Simulation summary

indium monobismuthide (Fm-3m, cubic), (111) facet by r2SCAN+rVV10 => surface energy 0.54 J/m²
Ti4CN (P21/c), (001) surface by r²SCAN => surface energy 2.79 J/m²
AlSiTe3 (P-31m, trigonal), (0001) facet by r2SCAN+rVV10 => surface energy 0.14 J/m²
C49 zirconium disilicide, (131) facet by r²SCAN => surface energy 1.61 J/m²